Computed values

pentlandite-type RhCo8S8 by r²SCAN -> net magnetization 0.00 μ_B/atom
NpCs4F10 (space group I4/m) by r²SCAN -> net magnetization 0.00 μ_B/atom
Cs2NaCaF6 (space group Fm-3m) by r²SCAN -> net magnetization 0.10 μ_B/atom
Co4Ti3Ge2Si2 (space group Immm) by r²SCAN -> net magnetization 0.00 μ_B/atom
Cu2Cr3AsS8 (space group R-3m) by r²SCAN -> net magnetization 0.56 μ_B/atom
ScNb2Mn3 (space group P4/mmm) by r²SCAN -> net magnetization 1.08 μ_B/atom
Co2YGe2 (space group P4/nmm) by r²SCAN -> net magnetization 0.00 μ_B/atom
NbZr2Se4 (space group C2/m) by r²SCAN -> net magnetization 0.00 μ_B/atom
PaCe2Tl3S6 (space group C2/m) by r2SCAN+rVV10 -> net magnetization 0.33 μ_B/atom
FeMoTa2 (space group Fm-3m) by r²SCAN -> net magnetization 0.00 μ_B/atom
RhYPO (space group P4/nmm) by r²SCAN -> net magnetization 0.00 μ_B/atom
Pd2IrBa6 (space group Pnnm) by r²SCAN -> net magnetization 0.05 μ_B/atom
PuAgKCl5 (space group C2/c) by r2SCAN+U -> net magnetization 0.62 μ_B/atom
V3Rb2CsF12 (space group P-1) by r2SCAN+U -> net magnetization 0.33 μ_B/atom
Sn2AuTi8 (space group C2/m) by r²SCAN -> net magnetization 0.00 μ_B/atom
MoTiCrO6 (space group P42nm) by r2SCAN+U -> net magnetization 0.44 μ_B/atom
Al5Co4Ti (space group P4/mmm) by r²SCAN -> net magnetization 0.00 μ_B/atom
RhPd2Pt8 (space group C2/m) by r²SCAN -> net magnetization 0.42 μ_B/atom
Pt3Ni (space group Pmmm) by r²SCAN -> net magnetization 0.52 μ_B/atom
Y6Cu2In (space group Immm) by r²SCAN -> net magnetization 0.05 μ_B/atom
Ag3Br2Cl4 (space group C2/m) by r2SCAN+rVV10 -> net magnetization 0.00 μ_B/atom
GaCrF3 (space group P-1) by r2SCAN+U+rVV10 -> net magnetization 0.00 μ_B/atom
Cr5As (space group C2/m) by r²SCAN -> net magnetization 0.00 μ_B/atom
BaN2 (space group I4/mmm) by r²SCAN -> net magnetization 0.00 μ_B/atom
CuRh6Fe (space group P4/mmm) by r²SCAN -> net magnetization 0.69 μ_B/atom
ZrCoBr6 (space group C2/c) by r2SCAN+U+rVV10 -> net magnetization 0.00 μ_B/atom
HfZrFeCu (space group F-43m) by r²SCAN -> net magnetization 0.08 μ_B/atom
CoV5P6O24 (space group P1) by r2SCAN+U -> net magnetization 0.00 μ_B/atom
Pt3FeZr2Si4 (space group P-4m2) by r²SCAN -> net magnetization 0.06 μ_B/atom
Nb2Ru3Sn (space group Cmmm) by r²SCAN -> net magnetization 0.00 μ_B/atom
OsCa3LiO6 (space group R-3c) by r²SCAN -> net magnetization 0.00 μ_B/atom
IrRhFe3 (space group Cmcm) by r²SCAN -> net magnetization 2.29 μ_B/atom